Calculations on BaSrAlF7 (space group P4/nmm) with HSE06 yield a computed least direct gap of 8.59 eV.
Calculations on V2SiO4 (space group Fd-3m) with r2SCAN yield a computed least direct gap of 1.54 eV.
With HSE06, we obtain for SrH2SiO4 (space group I-42d) a computed least direct gap of 7.47 eV.
With HSE06, we obtain for BaSrB2O5 (space group P4/nbm) a computed least direct gap of 6.13 eV.
With r2SCAN, we obtain for Ba2TcO4 (space group I4/mmm) a computed least direct gap of 1.80 eV.
With HSE06, we obtain for BaMgGeO4 (space group P6_3) a computed least direct gap of 5.37 eV.